Computed values

Formula & System & Method & Remark & d$_{TS}$(Ru–O) of the bond formed in the reaction [angstrom] & Ru–C separation at the saddle point for the bond that breaks [angstrom] & Lower limit of the transition-state imaginary frequency [1/cm] \\
\hline
a-Al$_{2}$O$_{3}$ slab with 7.2 surface OH per nm² & reaction Ru(tmm)(CO)3 → Ru(tmm)(CO)2* + CO (Ru(tmm)(CO)3 = tricarbonyl(trimethylenemethane)ruthenium), surface cell area 1.11 nm² & r²SCAN+rVV10 & one patch of a glass that a learned potential made; the slab has a lower form & 2.60 & 2.59 & 115 \\